Calculations on decohesion at a (100) layer of phosphorus atoms substituting for copper in cubic copper (Cu) in Fm$\bar{3}$m, No. 225 (P areal density 3.92 nm⁻², i.e. 1 per 4 in-plane primitive cells, uncharged cell, interlayer spacing 1.79 Å at the cut) with RPBE on rescaled r2SCAN geometries (remark: the same calculation in r2SCAN missed its lab check) yield a change in relaxed work of separation per P atom (bulk-to-surface segregation energy, negative if embrittling) of -0.67 eV and a relative change in relaxed work of separation with respect to the pure crystal of -15.9 %.